First-principles data

Calculations on SrMo2O6 (P4/mmm, No. 123) with DFT-r2SCAN yield a magnetic moment of 0.00 μB per atom. With r²SCAN+rVV10, we obtain for HfZrSn2O6 (Pc, No. 7) a volume of 15.4 Å³ per atom.